At the HSE06 hybrid DFT level, the vacancy-Li pair (V_Si–Li_i) in alpha-quartz silicon dioxide (charge -2, spin 1/2, about C1 symmetry, nucleus: O with 1 Si at 1.59 Å and 1 Li at 1.86 Å, 2.32 Å from the atom with the most spin) (remark: HSE06, which gave the structure, may spread the hole too far) shows an integrated p spin density inside the atomic PAW sphere of 0.282 electrons.

According to HSE06 hybrid DFT, Ni on Hf's site in monoclinic HfO2 (P21/c) (charge -2, spin 1, about C1 symmetry, nucleus: O with 2 Hf at 2.00 to 2.06 Å and 1 Ni at 2.09 Å, 2.09 Å from the atom with the most spin) has an integrated p spin density inside the atomic PAW sphere of 0.028 electrons.